First-principles data

crystal, symmetry, case, functional, remark, "Ge impurity formation energy, referenced to bulk Ge and N2 [eV]"
vanadium nitride, P-6m2, Ge-for-N substitution, RPBE on r2SCAN geometries, not checked against measurements, 6.88